DFT results

crystal, space group, theory, result
Rb₃LuF₆, C2/c, r2SCAN, density 4.43 g/cm³; cohesive energy 4.73 eV/atom
BaAg₄Sb₂, R3̄m, r2SCAN, density 7.76 g/cm³; energy above competing phases 18 meV/atom; cohesive energy 3.05 eV/atom; states at Fermi level 0.12 per eV per atom
Li₂MgSiS₄, I4̄2m, r2SCAN, density 2.02 g/cm³; energy above competing phases 14 meV/atom; cohesive energy 4.00 eV/atom
PdAu₂Cd, P4/mmm, r2SCAN, density 14.83 g/cm³; energy above competing phases -27 meV/atom; cohesive energy 3.31 eV/atom; states at Fermi level 0.21 per eV per atom
ordered Mg₀.₇₅Zn₀.₂₅O, Pmn2₁, r2SCAN, density 3.56 g/cm³; energy above competing phases 82 meV/atom; cohesive energy 4.80 eV/atom
La2Zn, I4/mcm, r2SCAN, density 6.67 g/cm³; energy above competing phases 58 meV/atom; cohesive energy 3.29 eV/atom; states at Fermi level 1.02 per eV per atom
Li₂AgCl₃, P3̄m1, r2SCAN, density 3.43 g/cm³; energy above competing phases 15 meV/atom; cohesive energy 3.22 eV/atom
K₂LiAlP₂, Ibam, r2SCAN+rVV10, density 2.13 g/cm³; energy above competing phases -81 meV/atom; cohesive energy 3.18 eV/atom
ordered Cs₀.₅K₁.₅Se, Pn3̄m, r2SCAN+rVV10, density 2.78 g/cm³; energy above competing phases 63 meV/atom; cohesive energy 2.74 eV/atom
CsFeO2, I-42d, r2SCAN+U, density 4.94 g/cm³; energy above competing phases -107 meV/atom
CaOsAsF, P4/nmm, r2SCAN, density 8.10 g/cm³; energy above competing phases 98 meV/atom; cohesive energy 5.36 eV/atom; states at Fermi level 0.22 per eV per atom
Pa₂Pd₃Ge₄, P1̄, r2SCAN, density 10.44 g/cm³; energy above competing phases 46 meV/atom; cohesive energy 5.07 eV/atom; states at Fermi level 0.57 per eV per atom
Rb₃Ga₄AsBr₁₂, I23, r2SCAN+rVV10, density 4.07 g/cm³; energy above competing phases 18 meV/atom
Ca₂AgSbTe₄, Cmmm, rev-vdW-DF2, density 5.64 g/cm³; energy above competing phases 36 meV/atom; states at Fermi level 0.07 per eV per atom
Tb4N2Se3, C2/m, r2SCAN+rVV10, density 7.26 g/cm³; energy above competing phases -11 meV/atom
TlGaSe, P3̄m1, r2SCAN, density 6.98 g/cm³; energy above competing phases 41 meV/atom; cohesive energy 2.91 eV/atom; states at Fermi level 0.19 per eV per atom